[GGA-PBEsol] Zn4HgCdS2Te4 in C222: incompressibility = 54 GPa
[rigid-ion Morse (force field)] Zn4Sr3BaO8 in Pm: incompressibility = 92 GPa
[PET-OMAD-S (machine-learned potential)] Sn4SSe2Te in C2/m: incompressibility = 50 GPa
[PET-OMat-S (machine-learned potential)] Be4NaSb3 in R-3m: incompressibility = 40 GPa
[SevenNet-l3i5 (machine-learned potential)] Ti3Au2 in I4/mmm (remark: doubtful: it relaxed to a cell whose proportions differ from the given one's by over 8%): incompressibility = 109 GPa
[GGA-PBEsol] Zn2Au8ScHf in P-1: incompressibility = 149 GPa
[PET-OMat-S (machine-learned potential)] AuLa3N3 in P4/mmm: incompressibility = 113 GPa
[GGA-PBEsol] RbTe in Pbam: incompressibility = 15 GPa
[PET-MAD-S 1.6 (machine-learned potential)] MgKAsCl6 in P312: incompressibility = 19 GPa
[SevenNet-l3i5 (machine-learned potential)] In5As3O3 in Pmm2: incompressibility = 34 GPa
[PET-MAD-S 1.6 (machine-learned potential)] HgMgAg2F6 in R-3: incompressibility = 70 GPa
[GGA-PBEsol] SnAg2Ba2As in P-6m2: incompressibility = 46 GPa